Compound & Symmetry & Theory & Result \\
\hline
AgCuZnSiSe4 & I-4 & PBEsol & c$_{33}$ 88.21 GPa; c$_{44}$ 30.59 GPa; Poisson's ratio (Voigt–Reuss–Hill average) 0.343; longitudinal wave speed c$_L$ in a polycrystal 4.258 km s⁻¹; polycrystalline transverse sound velocity 2.080 km s⁻¹; elastic Debye temperature θ$_D$ 247.9 K \\
NiCo2SiGe & P-6m2 & PBEsol & c$_{33}$ 362.8 GPa; c$_{44}$ 90.91 GPa; isotropically averaged Drude plasma energy 4.073 eV; ħω_p,ab 4.468 eV; ω$_p$ ∥ c 3.135 eV; orientation-averaged ρλ product 11.00 10⁻¹⁶ Ω m² \\
Ti$_4$CuZn & P4/mmm & PBEsol & c$_{33}$ 150.2 GPa; c$_{44}$ 100.2 GPa; isotropically averaged Drude plasma energy 2.940 eV; ħω_p,ab 3.169 eV; ω$_p$ ∥ c 2.418 eV; orientation-averaged ρλ product 16.29 10⁻¹⁶ Ω m² \\
NbTa5C6 & P-3m1 & PBEsol & c$_{33}$ 580.8 GPa; c$_{44}$ 279.2 GPa; Poisson's ratio (Voigt–Reuss–Hill average) 0.224; longitudinal wave speed c$_L$ in a polycrystal 6.924 km s⁻¹; polycrystalline transverse sound velocity 4.131 km s⁻¹; elastic Debye temperature θ$_D$ 612.9 K \\
ZrTiPd & P4/mmm & HSE06 & c$_{33}$ 186.6 GPa; c$_{44}$ 70.88 GPa; Poisson's ratio (Voigt–Reuss–Hill average) 0.318; longitudinal wave speed c$_L$ in a polycrystal 5.363 km s⁻¹; polycrystalline transverse sound velocity 2.773 km s⁻¹; elastic Debye temperature θ$_D$ 352.9 K \\
NaCuC$_2$ & P4/mmm & PBEsol & c$_{33}$ 458.7 GPa; c$_{44}$ 3.20 GPa; Poisson's ratio (Voigt–Reuss–Hill average) 0.288 \\
HfReS$_2$Te$_2$ & P3m1 & r²SCAN+rVV10 & c$_{33}$ 43.67 GPa; c$_{44}$ 10.44 GPa; Poisson's ratio (Voigt–Reuss–Hill average) 0.318 \\
RbLaSe$_2$ & R-3m & PBEsol & c$_{33}$ 52.59 GPa; c$_{44}$ 20.37 GPa; Poisson's ratio (Voigt–Reuss–Hill average) 0.259; longitudinal wave speed c$_L$ in a polycrystal 3.567 km s⁻¹; polycrystalline transverse sound velocity 2.033 km s⁻¹; elastic Debye temperature θ$_D$ 209.7 K \\
In$_3$As$_2$S & P-3m1 & HSE06 & c$_{33}$ 124.6 GPa; c$_{44}$ 38.35 GPa; Poisson's ratio (Voigt–Reuss–Hill average) 0.272; longitudinal wave speed c$_L$ in a polycrystal 4.376 km s⁻¹; polycrystalline transverse sound velocity 2.447 km s⁻¹; elastic Debye temperature θ$_D$ 287.4 K \\
LaHfAu$_2$Ga$_2$ & P-6m2 & PBEsol & c$_{33}$ 118.5 GPa; c$_{44}$ 49.72 GPa; isotropically averaged Drude plasma energy 3.683 eV; ħω_p,ab 3.668 eV; ω$_p$ ∥ c 3.712 eV; orientation-averaged ρλ product 15.71 10⁻¹⁶ Ω m² \\
NaLaLiInCl$_6$ & R3 & PBEsol & c$_{33}$ 26.20 GPa; c$_{44}$ 7.50 GPa; maximum phonon frequency at Γ (simulation cell) 250.4 cm-1; Poisson's ratio (Voigt–Reuss–Hill average) 0.374; longitudinal wave speed c$_L$ in a polycrystal 2.985 km s⁻¹; polycrystalline transverse sound velocity 1.338 km s⁻¹ \\
AgCu$_2$AlS$_4$ & I-42m & PBEsol & c$_{33}$ 99.04 GPa; c$_{44}$ 23.62 GPa; Poisson's ratio (Voigt–Reuss–Hill average) 0.415 \\
Zr$_4$AuGaN$_2$ & P-6m2 & PBEsol & c$_{33}$ 278.2 GPa; c$_{44}$ 67.91 GPa; Poisson's ratio (Voigt–Reuss–Hill average) 0.305; longitudinal wave speed c$_L$ in a polycrystal 5.522 km s⁻¹; polycrystalline transverse sound velocity 2.923 km s⁻¹; elastic Debye temperature θ$_D$ 386.7 K \\
Lu$_2$TeS & R3m & HSE06 & c$_{33}$ 149.4 GPa; c$_{44}$ 68.86 GPa; Poisson's ratio (Voigt–Reuss–Hill average) 0.243; longitudinal wave speed c$_L$ in a polycrystal 4.117 km s⁻¹; polycrystalline transverse sound velocity 2.400 km s⁻¹; elastic Debye temperature θ$_D$ 278.1 K \\
InGa3Te3S & P3m1 & rVV10 & c$_{33}$ 37.20 GPa; c$_{44}$ 8.13 GPa; Poisson's ratio (Voigt–Reuss–Hill average) 0.274 \\
LaCoIrGe$_2$ & I-4m2 & r2SCAN & c$_{33}$ 166.7 GPa; c$_{44}$ 90.62 GPa; Poisson's ratio (Voigt–Reuss–Hill average) 0.250; longitudinal wave speed c$_L$ in a polycrystal 4.843 km s⁻¹; polycrystalline transverse sound velocity 2.796 km s⁻¹; elastic Debye temperature θ$_D$ 352.9 K \\
Nb$_4$AuAlC$_2$ & P-6m2 & PBEsol & c$_{33}$ 317.4 GPa; c$_{44}$ 113.4 GPa; Poisson's ratio (Voigt–Reuss–Hill average) 0.273; longitudinal wave speed c$_L$ in a polycrystal 6.218 km s⁻¹; polycrystalline transverse sound velocity 3.477 km s⁻¹; elastic Debye temperature θ$_D$ 472.4 K \\
Ti$_4$AuSiN$_2$ & P-6m2 & PBEsol & c$_{33}$ 338.8 GPa; c$_{44}$ 106.8 GPa; Poisson's ratio (Voigt–Reuss–Hill average) 0.292; longitudinal wave speed c$_L$ in a polycrystal 6.601 km s⁻¹; polycrystalline transverse sound velocity 3.578 km s⁻¹; elastic Debye temperature θ$_D$ 511.6 K \\
AlNb$_2$W$_3$ & P4/mmm & HISS & c$_{33}$ 461.5 GPa; c$_{44}$ 65.24 GPa; Poisson's ratio (Voigt–Reuss–Hill average) 0.335; longitudinal wave speed c$_L$ in a polycrystal 5.320 km s⁻¹; polycrystalline transverse sound velocity 2.652 km s⁻¹; elastic Debye temperature θ$_D$ 349.8 K \\
CaZnGe & P4/nmm & HSE06 & c$_{33}$ 95.16 GPa; c$_{44}$ 39.37 GPa; Poisson's ratio (Voigt–Reuss–Hill average) 0.220; longitudinal wave speed c$_L$ in a polycrystal 4.801 km s⁻¹; polycrystalline transverse sound velocity 2.878 km s⁻¹; elastic Debye temperature θ$_D$ 341.4 K \\
ZrTa$_2$SiC$_2$ & P6$_3$mc & PBEsol & c$_{33}$ 348.2 GPa; c$_{44}$ 184.1 GPa; Poisson's ratio (Voigt–Reuss–Hill average) 0.265; longitudinal wave speed c$_L$ in a polycrystal 6.157 km s⁻¹; polycrystalline transverse sound velocity 3.483 km s⁻¹; elastic Debye temperature θ$_D$ 486.8 K \\
HfRuGa$_5$ & P4/mmm & PBEsol & c$_{33}$ 199.5 GPa; c$_{44}$ 57.57 GPa; Poisson's ratio (Voigt–Reuss–Hill average) 0.323; longitudinal wave speed c$_L$ in a polycrystal 4.560 km s⁻¹; polycrystalline transverse sound velocity 2.332 km s⁻¹; elastic Debye temperature θ$_D$ 305.5 K \\
Hf$_3$Ru$_2$Ni & P4/mmm & PBEsol & c$_{33}$ 271.6 GPa; c$_{44}$ 73.97 GPa; Poisson's ratio (Voigt–Reuss–Hill average) 0.322; longitudinal wave speed c$_L$ in a polycrystal 4.674 km s⁻¹; polycrystalline transverse sound velocity 2.396 km s⁻¹; elastic Debye temperature θ$_D$ 315.8 K \\
InAl$_5$P$_4$Sb$_2$ & P3m1 & PBEsol & c$_{33}$ 134.3 GPa; c$_{44}$ 26.05 GPa; Poisson's ratio (Voigt–Reuss–Hill average) 0.302; empirical-model Hv 4.661 GPa; longitudinal wave speed c$_L$ in a polycrystal 5.505 km s⁻¹; polycrystalline transverse sound velocity 2.929 km s⁻¹ \\